Calculated properties

We ran mBEEF on Mg2ZnSSeTe [C2] (remark: doubtful) and found that its hole effective mass (harmonic mean over directions) is 0.695 mₑ.
We ran LDA on MgCN$_{2}$ [R-3m, no. 166] (at 4 GPa) and found that its hole effective mass (harmonic mean over directions) is 1.226 mₑ.
When Mg$_{2}$HgZn$_{5}$Se$_{8}$ [P3m1, no. 156] is calculated with PBEsol+D3(BJ), the hole effective mass (harmonic mean over directions) is 0.327 mₑ.
We ran mTASK on BaSrSn$_{2}$S$_{6}$ [Amm2, no. 38] and found that its hole effective mass (harmonic mean over directions) is 0.774 mₑ.
When NaAlS$_{2}$ [C2/c, no. 15] is calculated with PBEsol (remark: doubtful), the hole effective mass (harmonic mean over directions) is 0.704 mₑ.
We ran PBEsol on LiCuHgSiS4 [I-4] (remark: doubtful) and found that its hole effective mass (harmonic mean over directions) is 0.796 mₑ.
We ran r²SCAN+rVV10 on RbPbTlBr6 [P312] and found that its hole effective mass (harmonic mean over directions) is 2.872 mₑ.
When TlKHgTe [F-43m, no. 216] is calculated with r2SCAN, the hole effective mass (harmonic mean over directions) is 1.059 mₑ.
When NaMgCuF$_{6}$ [P312, no. 149] is calculated with TASK (remark: doubtful), the hole effective mass (harmonic mean over directions) is 8.079 mₑ.
When CsRb$_{2}$ReO$_{4}$ [I-4, no. 82] is calculated with LDA, the hole effective mass (harmonic mean over directions) is 3.279 mₑ.
We ran r²SCAN+D3(BJ) on NaScBi$_{2}$O$_{6}$ [R3, no. 146] and found that its hole effective mass (harmonic mean over directions) is 1.704 mₑ.
When Mg$_{6}$S$_{3}$OSe$_{2}$ [P1, no. 1] is calculated with mBJ, the hole effective mass (harmonic mean over directions) is 1.293 mₑ.
We ran r2SCAN on KLiZrF$_{6}$ [P312, no. 149] (remark: doubtful) and found that its hole effective mass (harmonic mean over directions) is 7.521 mₑ.
When Na$_{2}$HgTe [Fm-3m, no. 225] is calculated with r2SCAN, the hole effective mass (harmonic mean over directions) is 0.278 mₑ.
We ran r2SCAN on AuSbO4 [I-4] (remark: doubtful: two programs disagree under PBEsol) and found that its hole effective mass (harmonic mean over directions) is 2.348 mₑ.
We ran r2SCAN on CsAgTe [P6$_{3}$/mmc, no. 194] and found that its hole effective mass (harmonic mean over directions) is 0.190 mₑ.
When LaY3TeSe3At4 [Cm] is calculated with r²SCAN+D3(BJ) (remark: doubtful), the hole effective mass (harmonic mean over directions) is 0.724 mₑ.
When K2Na2GeO4 [C2/m] is calculated with PBEsol (remark: doubtful), the hole effective mass (harmonic mean over directions) is 1.017 mₑ.
We ran optB88-vdW on filled β-cristobalite-type CsTaN2 [Fd-3m] (remark: doubtful) and found that its hole effective mass (harmonic mean over directions) is 0.486 mₑ.
When MgGa$_{2}$Se$_{4}$ [P-42m, no. 111] is calculated with r²SCAN-L, the hole effective mass (harmonic mean over directions) is 0.889 mₑ.
We ran LDA on BeNa$_{2}$SiSe$_{4}$ [I-4, no. 82] and found that its hole effective mass (harmonic mean over directions) is 0.459 mₑ.
When BaLu2Se4 [Fd-3m] is calculated with PBEsol, the hole effective mass (harmonic mean over directions) is 0.733 mₑ, the elastic stiffness c11 is 47.99 GPa, the elastic stiffness c12 is 50.18 GPa and the elastic stiffness c44 is 14.49 GPa.
When Zn$_{5}$Se$_{4}$Te [R3m, no. 160] is calculated with LDA, the hole effective mass (harmonic mean over directions) is 0.237 mₑ.
When NaIn$_{3}$As$_{2}$Te$_{2}$ [P-4m2, no. 115] is calculated with TASK (remark: doubtful), the hole effective mass (harmonic mean over directions) is 0.466 mₑ.